Computed values

* SnSiO₄ [#7]: TPSS formation energy -2.15 eV atom⁻¹
* Zr4GeAlC2 [P-6m2]: LDA (remark: doubtful: it includes the strain energy of another functional's geometry) formation energy -0.81 eV atom⁻¹
* Nb₂NiCo₃ intermetallic [#194]: PET-OMat-S (machine-learned potential) formation energy -0.15 eV atom⁻¹
* TiHI [#194]: LDA (remark: doubtful) formation energy -0.19 eV atom⁻¹
* CTe3O [Cm]: r2SCAN+rVV10 (remark: doubtful: it includes the strain energy of another functional's geometry) formation energy 0.47 eV atom⁻¹
* LaLuAl₂O₆ (lanthanum lutetium aluminum oxide) [#123]: GGA-PBE formation energy -3.19 eV atom⁻¹
* Na₂MgCd intermetallic [#194]: vdW-DF-cx formation energy 0.02 eV atom⁻¹
* CrSbCo₂O₆ [#63]: PBE+U formation energy -1.56 eV atom⁻¹